DFT results

MgNi$_2$H$_3$ (magnesium nickel hydride) (Cmce, orthorhombic) was studied in r2SCAN meta-GGA, where its H Bader charge equals -0.42 e.

RbLiCd$_3$S$_4$ (rubidium lithium cadmium sulfide) (P3m1, trigonal) was studied in r2SCAN meta-GGA, where its heat of formation equals -1.03 eV/atom.

Within r2SCAN meta-GGA, L10 PtHg is found to have a calculated band gap E$_g$ of 0.00 eV.

Within r2SCAN+rVV10, RbAgUSe$_3$ (rubidium silver uranium selenide) (Cmcm, orthorhombic) is found to have a calculated band gap E$_g$ of 0.74 eV.